Computed values

crystal & system & functional & remark & migration energy of the Sn–vacancy pair on Cu sites along [$\bar{1}$01] [eV] & migration energy of the Sn–vacancy pair on Cu sites along [1$\bar{2}$1] [eV] \\
\hline
Sn diffusing along the Cu(111)/TiN(111) CSL interface (Ti termination) & 4:3 heterointerface supercell, azimuthal angle 30°, misfit strain of -2.4% and -2.4% accommodated in TiN & r²SCAN & this method missed its lab check; an idealized interface & 1.10 & 1.10 \\